Relaxed structures from a DFT study of interstitial H at the Ga core of the 30° Shockley partial in GaSb (F-43m)

They can include metastable forms and reference structures, such as a clean host or a free molecule. Learned potentials proposed many of the starting structures, and made any amorphous part.

The defect in the dipole's cell (Ga288HSb288, charge +1), relaxed in r2SCAN:
577
Lattice="23.1983 -21.2788 1.0439 21.9976 21.2788 -0.9209 0 0 17.3492" pbc="T T T"
Sb 13.517 10.176 -0.388
Ga 31.074 11.066 -0.31
Sb 18.605 6.637 -0.197
Sb 26.127 6.626 -0.163
Ga 21.115 7.512 -0.162
Ga 28.62 7.509 -0.223
Sb 21.086 10.167 -0.176
Sb 28.591 10.159 -0.225
Ga 16.043 11.048 -0.249
Ga 23.592 11.048 -0.17
Sb 16.072 13.714 -0.222
Ga 26.092 14.589 -0.163
Sb 23.706 3.085 -0.078
Ga 18.671 3.984 -0.126
Ga 26.196 3.974 -0.107
Sb 23.593 13.703 -0.133
Ga 18.594 14.593 -0.144
Sb 26.12 17.244 -0.084
Sb 18.659 17.253 -0.055
Ga 21.182 18.154 -0.026
Sb 14.019 -0.483 0.15
Ga 16.462 0.449 0.059
Ga 23.829 0.433 0.053
Ga 14.037 -3.145 0.304
Ga 29.062 -3.1 0.262
Sb 31.691 -7.509 0.433
Sb 34.223 -3.891 0.425
Ga 11.61 -6.826 0.501
Ga 34.211 -6.581 0.535
Sb 11.628 -4.214 0.509
Sb 9.079 -7.581 0.643
Ga 6.608 -3.13 0.773
Ga 36.771 -3.088 0.915
Sb 6.65 -0.453 0.934
Ga 4.214 0.481 1.046
Sb 44.591 -0.458 1.185
Ga 42.116 0.45 1.25
Sb 4.568 3.121 1.305
Sb 37.017 -0.434 1.364
Ga 7.124 3.987 1.375
Sb 7.18 6.648 1.479
Ga 37.349 4.077 1.601
Sb 37.362 6.711 1.651
Ga 9.717 7.495 1.692
Sb 12.361 3.044 1.831
Sb 34.841 3.294 1.797
Ga 32.36 7.565 1.803
Sb 32.343 10.204 1.83
Ga 12.256 11.088 1.754
Ga 14.867 3.974 1.949
Sb 14.812 6.633 1.863
Sb 29.884 6.642 1.938
Sb 17.312 10.174 1.934
Sb 10.367 -0.675 2.004
Ga 29.935 3.99 1.995
Sb 22.373 6.626 2.015
Ga 17.329 7.515 1.956
Ga 24.872 7.507 2.006
Sb 24.841 10.159 1.994
Ga 27.339 11.039 1.952
Ga 19.827 11.052 1.989
Sb 19.841 13.71 2.028
Sb 27.332 13.689 1.985
Ga 22.352 14.596 2.047
Sb 32.486 -0.469 2.116
Sb 19.941 3.091 2.067
Sb 27.458 3.089 2.066
Ga 22.442 3.973 2.078
Sb 22.403 17.253 2.135
Ga 24.909 18.151 2.112
Sb 25.132 -0.454 2.214
Ga 20.096 0.443 2.242
Ga 27.623 0.437 2.171
Ga 34.792 0.715 2.186
Ga 22.772 -17.263 2.348
Sb 17.61 -0.45 2.288
Ga 12.736 0.437 2.262
Sb 20.266 -18.164 2.38
Sb 22.836 -14.609 2.428
Ga 25.347 -13.725 2.44
Ga 22.832 -6.639 2.439
Sb 22.77 -3.986 2.37
Ga 17.754 -3.103 2.395
Ga 25.272 -3.106 2.375
Ga 17.86 -13.699 2.491
Sb 17.857 -11.052 2.519
Sb 25.37 -11.066 2.472
Ga 20.356 -10.172 2.472
Ga 27.885 -10.189 2.52
Sb 20.331 -7.52 2.455
Sb 27.876 -7.529 2.493
Ga 15.315 -6.66 2.535
Sb 15.274 -4.007 2.482
Sb 30.348 -3.987 2.478
Ga 32.866 -3.09 2.531
Ga 30.393 -6.649 2.575
Ga 10.337 -3.263 2.615
Sb 32.941 -11.103 2.686
Ga 12.85 -10.218 2.661
Sb 12.836 -7.577 2.694
Sb 35.477 -7.51 2.741
Ga 7.825 -6.713 2.827
Sb 7.841 -4.07 2.887
Ga 38.01 -6.668 2.982
Ga 8.111 0.452 2.993
Sb 38.066 -4.004 3.069
Ga 40.612 -3.127 3.166
Sb 3.05 -0.459 3.219
Ga 0.579 0.457 3.285
Sb 40.863 -0.466 3.401
Ga 38.404 0.437 3.509
Sb 8.433 3.067 3.53
Sb 38.539 3.112 3.731
Ga 36.117 7.561 3.845
H 34.849 0.716 3.915
Ga 11 3.882 3.923
Sb 10.995 6.572 3.894
Ga 33.605 4.151 3.986
Sb 33.597 6.765 3.98
Ga 13.516 7.496 4.005
Sb 13.518 10.175 3.952
Ga 31.092 11.058 4.022
Sb 18.598 6.629 4.141
Ga 28.63 7.521 4.113
Sb 28.597 10.171 4.11
Ga 16.04 11.055 4.09
Sb 16.062 13.722 4.123
Sb 16.151 3.089 4.161
Sb 31.189 3.105 4.158
Ga 18.665 3.974 4.215
Ga 26.199 3.974 4.229
Sb 26.138 6.628 4.171
Ga 21.109 7.509 4.176
Sb 21.087 10.165 4.16
Ga 23.593 11.05 4.166
Sb 23.604 13.707 4.202
Ga 18.585 14.595 4.198
Ga 26.108 14.595 4.172
Sb 26.157 17.254 4.249
Ga 31.288 0.439 4.3
Sb 23.711 3.087 4.256
Sb 18.64 17.254 4.293
Ga 21.16 18.152 4.316
Sb 21.393 -0.451 4.396
Sb 28.823 -0.457 4.391
Ga 16.294 0.445 4.427
Ga 23.877 0.437 4.373
Sb 24.001 -18.16 4.51
Ga 26.524 -17.261 4.526
Ga 21.509 -3.102 4.529
Sb 13.793 -0.477 4.544
Ga 19.035 -17.263 4.569
Sb 19.087 -14.607 4.643
Sb 26.596 -14.605 4.613
Ga 21.589 -13.72 4.606
Sb 21.602 -11.063 4.638
Ga 24.108 -10.182 4.637
Sb 24.09 -7.526 4.618
Ga 26.6 -6.651 4.647
Ga 19.077 -6.644 4.625
Sb 19.018 -3.992 4.561
Sb 26.544 -3.994 4.568
Ga 14.011 -3.126 4.645
Ga 29.051 -3.105 4.611
Ga 29.121 -13.727 4.68
Sb 29.156 -11.063 4.703
Ga 16.607 -10.18 4.7
Sb 16.584 -7.532 4.689
Sb 14.12 -11.085 4.794
Ga 31.682 -10.187 4.827
Sb 31.695 -7.509 4.772
Ga 11.547 -6.65 4.847
Sb 34.241 -3.896 4.775
Ga 34.218 -6.587 4.874
Sb 11.523 -3.981 4.861
Sb 9.073 -7.574 4.978
Ga 6.669 -3.143 5.104
Ga 36.807 -3.115 5.246
Sb 6.916 -0.477 5.21
Ga 4.417 0.453 5.336
Sb 44.506 -0.458 5.549
Ga 42.03 0.453 5.63
Ga 34.903 0.707 5.643
Sb 4.596 3.11 5.631
Sb 37.207 -0.487 5.696
Ga 7.139 3.979 5.693
Sb 7.192 6.643 5.803
Ga 37.371 4.083 5.93
Sb 37.37 6.715 5.996
Ga 9.724 7.495 6.023
Sb 34.876 3.278 6.112
Ga 12.256 11.09 6.093
Sb 12.322 3.025 6.188
Sb 14.799 6.617 6.206
Ga 32.353 7.575 6.181
Sb 32.341 10.211 6.183
Ga 14.847 3.95 6.294
Ga 29.925 3.994 6.317
Sb 22.376 6.626 6.35
Sb 29.878 6.645 6.277
Ga 17.32 7.505 6.293
Ga 24.875 7.505 6.339
Sb 17.309 10.166 6.268
Sb 24.841 10.157 6.33
Ga 19.826 11.045 6.325
Ga 27.338 11.035 6.291
Sb 27.326 13.684 6.329
Sb 19.948 3.092 6.402
Sb 27.449 3.089 6.407
Ga 22.446 3.973 6.414
Sb 19.845 13.704 6.359
Ga 22.356 14.594 6.378
Ga 24.918 18.157 6.435
Sb 32.659 -0.424 6.451
Ga 20.123 0.443 6.538
Ga 27.576 0.437 6.547
Sb 22.411 17.252 6.46
Sb 17.644 -0.455 6.558
Sb 25.099 -0.458 6.574
Sb 20.251 -18.163 6.725
Ga 22.761 -17.262 6.69
Sb 22.767 -3.988 6.713
Ga 17.757 -3.107 6.718
Ga 25.267 -3.108 6.716
Sb 22.829 -14.607 6.769
Ga 17.866 -13.696 6.828
Ga 25.341 -13.717 6.781
Sb 25.37 -11.06 6.81
Ga 20.357 -10.171 6.813
Sb 20.328 -7.52 6.799
Sb 27.884 -7.521 6.831
Ga 22.829 -6.641 6.781
Sb 15.277 -4.011 6.801
Sb 30.367 -3.97 6.815
Ga 12.569 0.42 6.763
Sb 17.858 -11.05 6.861
Ga 27.887 -10.182 6.86
Ga 15.322 -6.664 6.86
Ga 30.403 -6.636 6.912
Ga 32.89 -3.066 6.874
Sb 32.943 -11.103 7.023
Ga 12.85 -10.221 6.962
Sb 12.839 -7.582 6.957
Sb 35.473 -7.509 7.086
Ga 10.307 -3.259 7.14
Ga 7.819 -6.724 7.171
Ga 38.003 -6.661 7.334
Sb 7.818 -4.085 7.26
Sb 38.048 -3.995 7.442
Ga 40.592 -3.12 7.517
Sb 3.104 -0.451 7.478
Ga 7.939 0.478 7.498
Ga 0.628 0.458 7.56
Sb 10.291 -0.667 7.752
Sb 40.777 -0.455 7.797
Sb 8.395 3.09 7.886
Ga 38.301 0.488 7.958
Sb 38.521 3.146 8.093
Sb 10.985 6.579 8.236
Ga 36.111 7.576 8.187
Ga 10.978 3.893 8.273
Ga 33.619 4.045 8.338
Sb 33.621 6.692 8.315
Ga 13.51 7.498 8.344
Sb 13.517 10.176 8.288
Sb 28.591 10.158 8.448
Ga 16.043 11.048 8.426
Ga 31.074 11.066 8.36
Sb 16.17 3.086 8.496
Sb 31.165 3.127 8.492
Ga 18.672 3.983 8.548
Sb 18.605 6.636 8.477
Sb 26.127 6.625 8.511
Ga 21.115 7.512 8.512
Ga 28.62 7.508 8.455
Sb 21.086 10.167 8.497
Ga 23.592 11.047 8.503
Sb 16.072 13.713 8.456
Sb 23.593 13.703 8.541
Ga 18.595 14.592 8.53
Ga 26.092 14.589 8.51
Ga 31.365 0.486 8.602
Sb 23.706 3.085 8.596
Ga 26.196 3.974 8.572
Sb 26.12 17.244 8.589
Sb 18.66 17.251 8.619
Ga 21.182 18.153 8.646
Sb 21.341 -0.45 8.745
Sb 28.888 -0.451 8.699
Ga 16.462 0.449 8.733
Ga 23.83 0.433 8.724
Sb 24.012 -18.16 8.837
Sb 14.019 -0.483 8.824
Ga 19.03 -17.261 8.917
Ga 26.534 -17.263 8.85
Sb 26.602 -14.607 8.941
Ga 21.586 -13.719 8.947
Sb 19.004 -3.987 8.901
Sb 26.55 -3.989 8.903
Ga 21.497 -3.101 8.867
Ga 29.059 -3.102 8.946
Sb 19.084 -14.605 8.986
Ga 29.128 -13.738 9.011
Sb 21.605 -11.063 8.977
Sb 29.157 -11.071 9.038
Ga 16.596 -10.18 9.039
Ga 24.111 -10.18 8.977
Sb 16.568 -7.53 9.03
Sb 24.096 -7.524 8.955
Ga 19.063 -6.64 8.965
Ga 26.605 -6.645 8.983
Ga 14.038 -3.145 8.979
Sb 14.097 -11.057 9.134
Sb 31.69 -7.509 9.112
Sb 34.231 -3.89 9.125
Ga 31.681 -10.188 9.163
Ga 11.61 -6.826 9.175
Ga 34.209 -6.579 9.215
Sb 11.628 -4.214 9.183
Sb 9.079 -7.582 9.314
Ga 6.608 -3.13 9.447
Ga 36.778 -3.041 9.604
Sb 6.65 -0.453 9.607
Ga 4.214 0.481 9.718
Sb 44.598 -0.459 9.854
Ga 42.126 0.449 9.924
Sb 4.568 3.121 9.979
Ga 7.124 3.987 10.049
Sb 36.934 -0.392 10.078
Sb 7.181 6.649 10.153
Ga 37.32 4.066 10.299
Sb 37.358 6.702 10.334
Ga 9.717 7.496 10.367
Ga 12.256 11.09 10.43
Sb 12.361 3.043 10.506
Sb 34.836 3.227 10.509
Sb 14.812 6.633 10.537
Ga 32.352 7.58 10.484
Sb 32.34 10.214 10.504
Ga 14.867 3.974 10.623
Sb 29.883 6.641 10.615
Ga 17.33 7.514 10.63
Sb 17.313 10.173 10.608
Ga 27.339 11.04 10.626
Sb 10.367 -0.675 10.678
Sb 19.942 3.092 10.741
Sb 27.457 3.09 10.743
Ga 29.937 3.988 10.689
Sb 22.373 6.626 10.69
Ga 24.873 7.507 10.681
Sb 24.841 10.159 10.668
Ga 19.828 11.051 10.664
Sb 19.842 13.709 10.702
Sb 27.331 13.69 10.659
Ga 22.352 14.595 10.721
Sb 32.52 -0.438 10.818
Ga 22.442 3.973 10.752
Sb 22.403 17.252 10.808
Ga 24.91 18.151 10.786
Sb 25.123 -0.455 10.889
Ga 12.736 0.436 10.937
Ga 20.098 0.443 10.915
Ga 27.608 0.437 10.852
Ga 22.772 -17.263 11.022
Sb 22.768 -3.987 11.045
Sb 17.611 -0.449 10.962
Sb 20.269 -18.165 11.057
Sb 22.836 -14.609 11.104
Ga 25.348 -13.725 11.115
Sb 25.369 -11.067 11.147
Ga 20.354 -10.174 11.147
Sb 20.33 -7.522 11.13
Ga 22.83 -6.641 11.114
Ga 17.755 -3.102 11.069
Ga 25.269 -3.107 11.05
Ga 17.853 -13.702 11.169
Sb 17.855 -11.054 11.195
Ga 27.884 -10.189 11.195
Sb 27.876 -7.53 11.168
Ga 15.316 -6.659 11.21
Sb 15.274 -4.006 11.156
Sb 30.349 -3.984 11.156
Ga 32.855 -3.059 11.211
Ga 12.849 -10.214 11.337
Ga 30.39 -6.645 11.252
Ga 10.337 -3.263 11.289
Ga 34.809 0.711 11.333
Sb 32.942 -11.102 11.361
Sb 12.836 -7.574 11.368
Sb 35.478 -7.508 11.418
Ga 7.825 -6.712 11.5
Sb 7.841 -4.07 11.561
Ga 38.011 -6.66 11.655
Sb 38.069 -3.997 11.743
Ga 8.11 0.451 11.668
Ga 40.617 -3.128 11.84
Sb 3.053 -0.46 11.892
Ga 0.583 0.457 11.957
Sb 40.89 -0.473 12.072
Ga 38.427 0.398 12.17
Sb 8.433 3.067 12.204
Sb 38.543 3.088 12.405
Ga 36.111 7.568 12.52
Ga 11 3.881 12.598
Sb 10.996 6.572 12.568
Sb 13.518 10.175 12.626
Ga 33.621 4.179 12.663
Sb 33.59 6.785 12.656
Ga 13.516 7.496 12.68
Ga 31.089 11.064 12.697
Sb 16.152 3.089 12.836
Sb 31.207 3.095 12.834
Sb 18.599 6.629 12.816
Sb 26.137 6.628 12.846
Ga 28.628 7.523 12.788
Sb 21.087 10.166 12.835
Sb 28.596 10.173 12.785
Ga 23.593 11.05 12.841
Ga 16.041 11.055 12.764
Sb 16.063 13.721 12.794
Ga 26.108 14.595 12.847
Sb 23.71 3.088 12.932
Ga 18.666 3.974 12.89
Ga 26.198 3.975 12.905
Ga 21.109 7.509 12.851
Sb 23.604 13.707 12.877
Ga 18.586 14.593 12.873
Sb 26.157 17.254 12.924
Ga 23.873 0.438 13.049
Ga 31.27 0.415 12.99
Sb 18.643 17.251 12.967
Ga 21.162 18.151 12.991
Sb 21.39 -0.45 13.072
Sb 28.803 -0.456 13.068
Ga 16.295 0.445 13.102
Sb 24.003 -18.16 13.184
Ga 19.026 -17.266 13.243
Ga 26.525 -17.261 13.2
Sb 19.018 -3.991 13.236
Sb 26.54 -3.997 13.242
Ga 21.509 -3.102 13.204
Sb 13.793 -0.476 13.218
Sb 19.087 -14.61 13.317
Sb 26.597 -14.605 13.288
Ga 21.588 -13.721 13.281
Sb 21.601 -11.065 13.313
Ga 24.107 -10.183 13.312
Sb 24.088 -7.527 13.293
Ga 26.598 -6.652 13.321
Ga 19.078 -6.643 13.3
Ga 14.011 -3.125 13.32
Ga 29.044 -3.101 13.284
Ga 29.121 -13.726 13.355
Sb 29.157 -11.062 13.377
Ga 16.607 -10.177 13.374
Sb 16.584 -7.53 13.364
Sb 31.697 -7.506 13.445
Sb 34.247 -3.884 13.443
Sb 14.121 -11.08 13.47
Ga 31.682 -10.184 13.501
Ga 11.547 -6.648 13.522
Ga 34.217 -6.572 13.544
Sb 11.523 -3.979 13.536
Sb 9.071 -7.569 13.653
Ga 6.668 -3.144 13.778
Ga 34.897 0.706 13.849
Ga 36.816 -3.086 13.914
Sb 6.915 -0.478 13.886
Ga 4.415 0.453 14.013
Sb 44.518 -0.46 14.223
Sb 37.18 -0.463 14.349
Ga 42.046 0.452 14.298
Sb 4.596 3.11 14.306
Ga 7.139 3.979 14.368
Sb 7.192 6.643 14.478
Ga 37.346 4.072 14.584
Sb 34.878 3.205 14.746
Sb 37.368 6.705 14.663
Ga 9.724 7.495 14.697
Ga 12.256 11.092 14.765
Sb 12.322 3.024 14.863
Sb 14.799 6.617 14.88
Ga 32.346 7.589 14.851
Sb 17.309 10.166 14.942
Sb 32.338 10.221 14.859
Ga 14.847 3.95 14.968
Ga 29.93 3.992 14.974
Sb 22.375 6.626 15.025
Sb 29.877 6.645 14.95
Ga 17.32 7.505 14.968
Ga 24.875 7.505 15.014
Sb 24.84 10.158 15.006
Ga 19.826 11.045 15
Ga 27.338 11.035 14.966
Sb 19.845 13.704 15.035
Sb 27.325 13.684 15.004
Sb 32.745 -0.38 15.086
Sb 19.947 3.092 15.077
Sb 27.451 3.091 15.081
Ga 22.445 3.973 15.089
Ga 22.356 14.594 15.054
Sb 22.411 17.252 15.136
Ga 24.918 18.157 15.111
Sb 17.644 -0.454 15.234
Ga 20.123 0.443 15.214
Ga 27.565 0.438 15.22
Sb 25.091 -0.458 15.252
Sb 20.254 -18.163 15.395
Ga 22.763 -17.262 15.363
Sb 22.831 -14.606 15.442
Sb 22.765 -3.989 15.388
Ga 17.757 -3.106 15.394
Ga 25.265 -3.108 15.39
Ga 12.569 0.42 15.438
Ga 17.861 -13.699 15.499
Ga 25.342 -13.716 15.455
Sb 17.858 -11.052 15.534
Sb 25.371 -11.059 15.484
Ga 20.356 -10.172 15.487
Ga 27.888 -10.18 15.534
Sb 20.328 -7.521 15.474
Sb 27.886 -7.519 15.504
Ga 15.322 -6.662 15.535
Ga 22.828 -6.642 15.456
Sb 15.277 -4.01 15.476
Sb 30.372 -3.962 15.482
Ga 32.883 -3.018 15.52
Ga 12.85 -10.218 15.635
Sb 12.839 -7.579 15.632
Ga 30.405 -6.629 15.583
Sb 32.944 -11.103 15.696
Sb 35.474 -7.507 15.754
Ga 7.819 -6.724 15.848
Ga 10.307 -3.259 15.815
Sb 7.818 -4.085 15.936
Ga 38.005 -6.661 16.003
Sb 38.054 -3.997 16.099
Ga 40.596 -3.121 16.189
Sb 3.103 -0.451 16.156
Ga 0.627 0.457 16.239
Ga 7.938 0.478 16.173
Sb 10.291 -0.667 16.427
Sb 40.791 -0.457 16.46
Ga 38.32 0.491 16.568
Sb 8.394 3.089 16.561
Sb 38.523 3.146 16.743
Ga 36.112 7.576 16.848
Ga 10.978 3.893 16.947
Ga 33.622 4.042 16.939
Sb 10.985 6.579 16.91
Sb 33.622 6.69 16.973
Ga 13.509 7.498 17.018
Ga 31.379 0.483 17.207
Sb 16.17 3.086 17.171
Sb 31.17 3.127 17.155
Sb 21.34 -0.45 17.423
Sb 28.898 -0.45 17.361
Sb 24.012 -18.16 17.512
Ga 26.534 -17.263 17.525
Ga 21.497 -3.101 17.543
Ga 19.032 -17.261 17.585
Sb 26.602 -14.607 17.616
Ga 21.587 -13.719 17.62
Sb 24.097 -7.523 17.629
Ga 19.063 -6.64 17.64
Sb 19.004 -3.987 17.576
Sb 26.552 -3.988 17.577
Sb 19.085 -14.605 17.656
Ga 29.128 -13.738 17.685
Sb 21.605 -11.063 17.65
Sb 29.158 -11.07 17.712
Ga 16.596 -10.18 17.711
Ga 24.112 -10.179 17.65
Sb 16.568 -7.53 17.705
Ga 26.607 -6.645 17.656
Sb 14.097 -11.057 17.805
Ga 31.681 -10.188 17.836
